Crystal; Case; Theory; Smallest bond length d(Hf–O) [Å]; Maximum bond distance r_max(Hf–O) [Å]; Hf–N bond length to the adsorbate [Å]
bare monoclinic HfO2(-111); "surface Hf atom (bonded to 6 O, and to N of the adsorbate; 1.0 Å below the adsorbate-free surface's top heavy atom; one of 2 alike) beside intact adsorbed SiH(NMe2)3, coverage 0.76 per nm²"; r²SCAN+rVV10; 2.08; 2.25; 2.42